Task: estimate the r2SCAN result for cubic TaRh2Al (space group Fm-3m).
Answer: V/N 15 Å³/atom

Task: estimate the BEEF-vdW result for tetragonal Ta4NbMo7 (space group I4/mmm).
Answer: V/N 17 Å³/atom

Q: What does rSCAN give for orthorhombic RhCu3 (space group Cmmm)?
A: The V/N is 12 Å³/atom.

Q: What does r2SCAN give for LuWO4 (space group P2/c) (+2.4% biaxial strain in the (010) plane)?
A: The V/N is 12 Å³/atom.

Q: What does HSE06 give for tetragonal ScPtPdZn (space group I-4m2)?
A: The V/N is 16 Å³/atom.

Q: What does PET-OMAD-S (machine-learned potential) give for Sc4YN5 (space group I4/m)?
A: The V/N is 12 Å³/atom.

Task: estimate the HSE06 result for orthorhombic BaAgZn2Ga (space group Imm2) (at 2 gigapascals).
Answer: V/N 22 Å³/atom

Q: What does r2SCAN+D3(BJ) give for Hf2TiSSe5 (space group Cm) (at 6 GPa)?
A: The V/N is 21 Å³/atom.

Task: estimate the r2SCAN result for rhombohedral BaSr2In4O9 (space group R32).
Answer: V/N 15 Å³/atom

Task: estimate the HSEsol result for orthorhombic Ga5As4P (space group Imm2).
Answer: V/N 22 Å³/atom

Task: estimate the N12-SX result for cubic HgPb3S4 (space group P-43m).
Answer: V/N 33 Å³/atom

Task: estimate the optB88-vdW result for 1T-SiTe2 (space group P-3m1) (+2% uniaxial strain along [11-20]).
Answer: V/N 29 Å³/atom